{"compound": "reaction Rh(acac)3(g) + 9 HCHO(g) → Rh(s) + 9/2 C2H4(g) + 15 CO(g) + 21/2 H2(g)", "system": "acac: acetylacetonate", "method": "optB88-vdW//rev-vdW-DF2", "remark": "this method missed its lab check, putting depositions too far uphill", "electronic energy of reaction [eV]": 13.40, "free energy of reaction, ΔGr, at 200 °C and a partial pressure of 1 bar for each gas [eV]": -2.87, "free energy of reaction, ΔGr, at 300 °C and a partial pressure of 1 bar for each gas [eV]": -5.70, "free energy of reaction, ΔGr, at 400 °C and a partial pressure of 1 bar for each gas [eV]": -8.53}
{"compound": "the reaction Sc(MeCp)3(g) + 3/2 [AlCl3]2(g) + 3 H2(g) → Al3Sc(s) + 3 cyclo[C(CH2)CHCHCHCH](g) + 9 HCl(g)", "method": "RPBE//rev-vdW-DF2", "remark": "this method missed its lab check, putting depositions too far uphill", "electronic energy of reaction [eV]": 14.37, "free energy of reaction, ΔGr, at 200 °C and a partial pressure of 1 bar for each gas [eV]": 9.27, "free energy of reaction, ΔGr, at 300 °C and a partial pressure of 1 bar for each gas [eV]": 8.32, "free energy of reaction, ΔGr, at 400 °C and a partial pressure of 1 bar for each gas [eV]": 7.38}
{"compound": "reaction Ru(C6H6)(chd)(g) + 1/2 O2(g) → Ru(s) + 2 C6H6(g) + H2O(g)", "system": "chd: 1,3-cyclohexadiene", "method": "r2SCAN+rVV10//rev-vdW-DF2", "remark": "this method missed its lab check, putting depositions too far uphill", "electronic energy of reaction [eV]": -3.37, "free energy of reaction, ΔGr, at 200 °C and a partial pressure of 1 bar for each gas [eV]": -4.46, "free energy of reaction, ΔGr, at 300 °C and a partial pressure of 1 bar for each gas [eV]": -4.68, "free energy of reaction, ΔGr, at 400 °C and a partial pressure of 1 bar for each gas [eV]": -4.90}
{"compound": "reaction Ta(CH3)3Cl2(g) + 6 SiH3Cl(g) → TaSi2(s) + 3 SiH2Cl2(g) + SiCl2(g) + 9/2 H2(g) + 3 CH4(g)", "method": "rev-vdW-DF2", "remark": "this method missed its lab check, putting depositions too far uphill", "electronic energy of reaction [eV]": -3.11, "free energy of reaction, ΔGr, at 200 °C and a partial pressure of 1 bar for each gas [eV]": -5.20, "free energy of reaction, ΔGr, at 300 °C and a partial pressure of 1 bar for each gas [eV]": -5.63, "free energy of reaction, ΔGr, at 400 °C and a partial pressure of 1 bar for each gas [eV]": -6.07}
{"compound": "reaction 4 RuCp2(g) + 26 Al(CH3)2Cl(g) → Ru4Al13(s) + 13 Al(CH3)Cl2(g) + 20 C2H2(g) + 39 CH3(g)", "method": "rev-vdW-DF2", "remark": "this method missed its lab check, putting depositions too far uphill", "electronic energy of reaction [eV]": 105.85, "free energy of reaction, ΔGr, at 200 °C and a partial pressure of 1 bar for each gas [eV]": 71.87, "free energy of reaction, ΔGr, at 300 °C and a partial pressure of 1 bar for each gas [eV]": 65.84, "free energy of reaction, ΔGr, at 400 °C and a partial pressure of 1 bar for each gas [eV]": 59.82}
{"compound": "reaction 1/2 TiSi2(s) + SiH2Cl2(g) → 2 Si(s) + 1/2 TiCl4(g) + H2(g)", "method": "rev-vdW-DF2", "remark": "this method missed its lab check, putting depositions too far uphill", "electronic energy of reaction [eV]": -0.24, "free energy of reaction, ΔGr, at 200 °C and a partial pressure of 1 bar for each gas [eV]": -0.46, "free energy of reaction, ΔGr, at 300 °C and a partial pressure of 1 bar for each gas [eV]": -0.50, "free energy of reaction, ΔGr, at 400 °C and a partial pressure of 1 bar for each gas [eV]": -0.54}
{"compound": "reaction Ru(dmbd)(CO)3(g) + 6 Al(CH3)3(g) → RuAl6(s) + dmbd(g) + 3 CO(g) + 18 CH3(g)", "system": "dmbd: 2,3-dimethylbutadiene", "method": "optB88-vdW//rev-vdW-DF2", "remark": "this method missed its lab check, putting depositions too far uphill", "electronic energy of reaction [eV]": 32.91, "free energy of reaction, ΔGr, at 200 °C and a partial pressure of 1 bar for each gas [eV]": 21.68, "free energy of reaction, ΔGr, at 300 °C and a partial pressure of 1 bar for each gas [eV]": 19.70, "free energy of reaction, ΔGr, at 400 °C and a partial pressure of 1 bar for each gas [eV]": 17.73}
{"compound": "reaction Cu(hfac)2(g) + 8/3 Al(CH3)3(g) → CuAl2(s) + 2/3 Al(hfac)(CH3)2(g) + 4/3 CF2CCHCCF(g) + 8/3 CO(g) + 4 CH4(g) + 4 HF(g)", "system": "hfac: hexafluoroacetylacetonate", "method": "RPBE//rev-vdW-DF2", "remark": "this method missed its lab check, putting depositions too far uphill", "electronic energy of reaction [eV]": 2.54, "free energy of reaction, ΔGr, at 200 °C and a partial pressure of 1 bar for each gas [eV]": -3.89, "free energy of reaction, ΔGr, at 300 °C and a partial pressure of 1 bar for each gas [eV]": -5.14, "free energy of reaction, ΔGr, at 400 °C and a partial pressure of 1 bar for each gas [eV]": -6.38}
{"compound": "reaction Ir(C2H4)2(acac)(g) + 35/4 O2(g) → Ir(s) + 7 CO2(g) + 2 CO(g) + 4 H2(g) + 7/2 H2O(g)", "system": "acac: acetylacetonate", "method": "rev-vdW-DF2", "remark": "this method missed its lab check, putting depositions too far uphill", "electronic energy of reaction [eV]": -33.57, "free energy of reaction, ΔGr, at 200 °C and a partial pressure of 1 bar for each gas [eV]": -38.36, "free energy of reaction, ΔGr, at 300 °C and a partial pressure of 1 bar for each gas [eV]": -39.21, "free energy of reaction, ΔGr, at 400 °C and a partial pressure of 1 bar for each gas [eV]": -40.08}
{"compound": "reaction Ru(acac)2(CO)2(g) + 3/2 [Al(N(CH3)2)3]2(g) → RuAl(s) + 2 Al(N(CH3)2)2(acac)(g) + 5 CH3NCH2(g) + 2 CO(g) + 5/2 H2(g)", "system": "acac: acetylacetonate", "method": "RPBE//rev-vdW-DF2", "remark": "this method missed its lab check, putting depositions too far uphill", "electronic energy of reaction [eV]": 3.95, "free energy of reaction, ΔGr, at 200 °C and a partial pressure of 1 bar for each gas [eV]": -4.04, "free energy of reaction, ΔGr, at 300 °C and a partial pressure of 1 bar for each gas [eV]": -5.47, "free energy of reaction, ΔGr, at 400 °C and a partial pressure of 1 bar for each gas [eV]": -6.89}
{"compound": "reaction 2 MoOCl4(g) + 7 SiH2I2(g) → MoSi2(s) + MoO2Cl2(g) + 3/2 SiCl4(g) + 7/2 SiI4(g) + 7 H2(g)", "method": "r2SCAN+rVV10//rev-vdW-DF2", "remark": "this method missed its lab check, putting depositions too far uphill", "electronic energy of reaction [eV]": -5.58, "free energy of reaction, ΔGr, at 200 °C and a partial pressure of 1 bar for each gas [eV]": -7.10, "free energy of reaction, ΔGr, at 300 °C and a partial pressure of 1 bar for each gas [eV]": -7.37, "free energy of reaction, ΔGr, at 400 °C and a partial pressure of 1 bar for each gas [eV]": -7.65}
{"compound": "MoCl4/CH3CH2OH process for Mo, MoCl4(g) + 2 CH3CH2OH(g) → Mo(s) + 2 CH3CHO(g) + 4 HCl(g)", "method": "rev-vdW-DF2", "remark": "this method missed its lab check, putting depositions too far uphill", "electronic energy of reaction [eV]": 2.23, "free energy of reaction, ΔGr, at 200 °C and a partial pressure of 1 bar for each gas [eV]": -0.16, "free energy of reaction, ΔGr, at 300 °C and a partial pressure of 1 bar for each gas [eV]": -0.55, "free energy of reaction, ΔGr, at 400 °C and a partial pressure of 1 bar for each gas [eV]": -0.95}
{"compound": "reaction 3 Rh(C2H4)2Cp(g) + 4/3 Si3H8(g) → Rh3Si4(s) + 3 CpH(g) + 6 C2H4(g) + 23/6 H2(g)", "method": "optB88-vdW//rev-vdW-DF2", "remark": "this method missed its lab check, putting depositions too far uphill", "electronic energy of reaction [eV]": -4.55, "free energy of reaction, ΔGr, at 200 °C and a partial pressure of 1 bar for each gas [eV]": -10.14, "free energy of reaction, ΔGr, at 300 °C and a partial pressure of 1 bar for each gas [eV]": -11.23, "free energy of reaction, ΔGr, at 400 °C and a partial pressure of 1 bar for each gas [eV]": -12.31}
{"compound": "reaction 4/3 AlH3(N(CH3)3)(g) + IrCl(CO)3(g) → IrAl(s) + 1/3 AlCl3(g) + 4/3 N(CH3)3(g) + 3 CO(g) + 2 H2(g)", "method": "RPBE//rev-vdW-DF2", "remark": "this method missed its lab check, putting depositions too far uphill", "electronic energy of reaction [eV]": -1.04, "free energy of reaction, ΔGr, at 200 °C and a partial pressure of 1 bar for each gas [eV]": -3.87, "free energy of reaction, ΔGr, at 300 °C and a partial pressure of 1 bar for each gas [eV]": -4.41, "free energy of reaction, ΔGr, at 400 °C and a partial pressure of 1 bar for each gas [eV]": -4.95}
{"compound": "reaction Ti(CH3CH(CH3)O)4(g) + 2 SiH4(g) → TiSi2(s) + 4 CH3C(CH3)O(g) + 6 H2(g)", "method": "r2SCAN+rVV10//rev-vdW-DF2", "remark": "this method missed its lab check, putting depositions too far uphill", "electronic energy of reaction [eV]": 5.82, "free energy of reaction, ΔGr, at 200 °C and a partial pressure of 1 bar for each gas [eV]": 0.33, "free energy of reaction, ΔGr, at 300 °C and a partial pressure of 1 bar for each gas [eV]": -0.65, "free energy of reaction, ΔGr, at 400 °C and a partial pressure of 1 bar for each gas [eV]": -1.63}
{"compound": "reaction Ni(acac)2(g) + 2 Al(CH3)3(g) → Ni(s) + 2 Al(acac)(CH3)2(g) + C2H2(g) + 2 H2(g)", "system": "acac: acetylacetonate", "method": "RPBE//rev-vdW-DF2", "remark": "this method missed its lab check, putting depositions too far uphill", "electronic energy of reaction [eV]": -0.94, "free energy of reaction, ΔGr, at 200 °C and a partial pressure of 1 bar for each gas [eV]": -2.28, "free energy of reaction, ΔGr, at 300 °C and a partial pressure of 1 bar for each gas [eV]": -2.48, "free energy of reaction, ΔGr, at 400 °C and a partial pressure of 1 bar for each gas [eV]": -2.69}
{"compound": "the reaction 1/2 [CoCl2]2(g) + 3 SiH4(g) → CoSi2(s) + SiCl2(g) + 6 H2(g)", "method": "rev-vdW-DF2", "remark": "this method missed its lab check, putting depositions too far uphill", "electronic energy of reaction [eV]": -2.71, "free energy of reaction, ΔGr, at 200 °C and a partial pressure of 1 bar for each gas [eV]": -4.59, "free energy of reaction, ΔGr, at 300 °C and a partial pressure of 1 bar for each gas [eV]": -4.93, "free energy of reaction, ΔGr, at 400 °C and a partial pressure of 1 bar for each gas [eV]": -5.29}
{"compound": "reaction [Al(N(CH3)2)3]2(g) + 1/2 [RhCl3]2(g) → RhAl(s) + AlCl3(g) + 6 CH3NCH2(g) + 3 H2(g)", "method": "r2SCAN+rVV10//rev-vdW-DF2", "remark": "this method missed its lab check, putting depositions too far uphill", "electronic energy of reaction [eV]": 4.55, "free energy of reaction, ΔGr, at 200 °C and a partial pressure of 1 bar for each gas [eV]": -2.83, "free energy of reaction, ΔGr, at 300 °C and a partial pressure of 1 bar for each gas [eV]": -4.13, "free energy of reaction, ΔGr, at 400 °C and a partial pressure of 1 bar for each gas [eV]": -5.43}
{"compound": "reaction TiCl4(g) + 14/3 Al(CH3)2Cl(g) + 7/2 H2(g) → TiAl(s) + 7/3 Al(CH3)Cl2(g) + 4/3 AlCl3(g) + 7 CH4(g)", "method": "rev-vdW-DF2", "remark": "this method missed its lab check, putting depositions too far uphill", "electronic energy of reaction [eV]": -4.28, "free energy of reaction, ΔGr, at 200 °C and a partial pressure of 1 bar for each gas [eV]": -3.87, "free energy of reaction, ΔGr, at 300 °C and a partial pressure of 1 bar for each gas [eV]": -3.90, "free energy of reaction, ΔGr, at 400 °C and a partial pressure of 1 bar for each gas [eV]": -3.90}
{"compound": "the reaction 10/3 RuAl(s) + Ru(CO)5(g) → 5/3 Al2O3(s) + 13/3 Ru(s) + 5 C(s)", "method": "r2SCAN+rVV10//rev-vdW-DF2", "remark": "this method missed its lab check, putting depositions too far uphill", "electronic energy of reaction [eV]": -16.92, "free energy of reaction, ΔGr, at 200 °C and a partial pressure of 1 bar for each gas [eV]": -14.76, "free energy of reaction, ΔGr, at 300 °C and a partial pressure of 1 bar for each gas [eV]": -14.33, "free energy of reaction, ΔGr, at 400 °C and a partial pressure of 1 bar for each gas [eV]": -13.89}
{"compound": "the reaction 13/3 AlH3(N(CH3)3)(g) + TiI4(g) → Al3Ti(s) + 4/3 AlI3(g) + 13/3 N(CH3)3(g) + 13/2 H2(g)", "method": "RPBE//rev-vdW-DF2", "remark": "this method missed its lab check, putting depositions too far uphill", "electronic energy of reaction [eV]": -1.66, "free energy of reaction, ΔGr, at 200 °C and a partial pressure of 1 bar for each gas [eV]": -5.78, "free energy of reaction, ΔGr, at 300 °C and a partial pressure of 1 bar for each gas [eV]": -6.57, "free energy of reaction, ΔGr, at 400 °C and a partial pressure of 1 bar for each gas [eV]": -7.38}
{"compound": "the reaction Mo(s) + MoBr4(g) → 2 MoBr2(s)", "method": "optB88-vdW//rev-vdW-DF2", "remark": "this method missed its lab check, putting depositions too far uphill", "electronic energy of reaction [eV]": -2.76, "free energy of reaction, ΔGr, at 200 °C and a partial pressure of 1 bar for each gas [eV]": -1.55, "free energy of reaction, ΔGr, at 300 °C and a partial pressure of 1 bar for each gas [eV]": -1.31, "free energy of reaction, ΔGr, at 400 °C and a partial pressure of 1 bar for each gas [eV]": -1.08}
{"compound": "the reaction NbCl5(g) + 13/12 Si3H8(g) → NbSi2(s) + 5/4 SiCl4(g) + 13/3 H2(g)", "method": "RPBE//rev-vdW-DF2", "remark": "this method missed its lab check, putting depositions too far uphill", "electronic energy of reaction [eV]": -1.96, "free energy of reaction, ΔGr, at 200 °C and a partial pressure of 1 bar for each gas [eV]": -3.57, "free energy of reaction, ΔGr, at 300 °C and a partial pressure of 1 bar for each gas [eV]": -3.87, "free energy of reaction, ΔGr, at 400 °C and a partial pressure of 1 bar for each gas [eV]": -4.17}
{"compound": "the reaction NiCp2(g) + 6 SiH2Cl2(g) → NiSi2(s) + 2 CpH(g) + 4 SiHCl3(g) + 3 H2(g)", "method": "RPBE//rev-vdW-DF2", "remark": "this method missed its lab check, putting depositions too far uphill", "electronic energy of reaction [eV]": -1.93, "free energy of reaction, ΔGr, at 200 °C and a partial pressure of 1 bar for each gas [eV]": -2.74, "free energy of reaction, ΔGr, at 300 °C and a partial pressure of 1 bar for each gas [eV]": -2.90, "free energy of reaction, ΔGr, at 400 °C and a partial pressure of 1 bar for each gas [eV]": -3.07}